MgY$_4$ScFe$_2$ (R$\bar{3}$m, rhombohedral) by SevenNet-l3i5 (machine-learned potential) -> lowest zone-centre optic mode frequency (negative when imaginary) -35.53 1/cm
Sc$_2$InN$_3$ (P$\bar{3}$m1, trigonal), uniaxial strain ∥ [0001]: -2% by DFT (LDA) -> cell volume per atom 11 Å³ per atom
MgZnSiO$_4$ (C2/m, monoclinic), -3% uniaxial deformation along [010], cell otherwise fixed by HSE06@PBE -> calculated E$_{gap}$ 5.6 eV
Pb2NbSnO6 (P4/mmm), at 15 GPa by DFT-PBE -> lattice parameter along the a axis 4.014 Å, lattice parameter c 7.980 Å, volumetric mass density 9.324 g/cm3, mean distance to the closest neighbouring atom 2.155 Å, average nearest-neighbor distance at the 6-coordinate Nb site 1.990 Å
CoCuAl (P3m1) by EAM (force field) (remark: doubtful: it relaxed to a cell whose proportions differ from the given one's by over 8%) -> lowest zone-centre optic mode frequency (negative when imaginary) 88.87 1/cm
In2GeSiO7 (Cm) by DFT (LDA) -> calculated lowest direct bandgap 2.444 eV
InB$_3$N$_2$P$_2$ (Pmm2, orthorhombic) by PBEsol+D3(BJ) -> formation energy per atom 0.2 eV/atom
Cs$_2$AgCrCl$_6$ (P$\bar{3}$m1, trigonal) by DFT-PBE -> formation energy per atom -1.4 eV/atom
ZrSi2N4 (R3m), +3.6% biaxial strain in the (0001) plane by HSE06@PBE -> calculated E$_{gap}$ 3.5 eV
TaNb$_3$P$_4$ (P1, triclinic), P1-type order, 44% pairs of dissimilar atoms by MACE-MPA-0 (machine-learned potential) -> cell volume per atom 16 Å³ per atom
SnGeSiSe$_6$ (P2, monoclinic), (100) biaxial strain, ε = -0.8% by PBEsol+D3(BJ) (remark: doubtful: the gap is so narrow that the bands may be inverted) -> effective mass of electrons 0.08 m_e
NaYAsBr (R3m, rhombohedral), 8 GPa by GW (G₀W₀@PBE) -> calculated E$_{gap}$ 2.3 eV
CeIr$_5$ (P6/mmm, hexagonal), 10 GPa by DFT-r2SCAN -> average DOS within approximately ±0.2 eV of the Fermi level 1.073 states/eV per atom
Ge$_2$BC$_2$ (I4/mmm, tetragonal) by DFT-PBE -> cell volume per atom 13 Å³ per atom
ScNbSn4 (F222), +3% biaxial strain in the (010) plane, other dimensions held by DFT-PBEsol -> average DOS within approximately ±0.2 eV of the Fermi level 0.485 states/eV per atom, E$_{strain}$ 28.90 meV atom⁻¹, average of the two in-plane principal stresses (tension taken as positive) 6.965 GPa
TiIr2Al (P4/mmm), on the lattice of TiCo2Al by MACE-MPA-0 (machine-learned potential) -> bulk modulus 418 GPa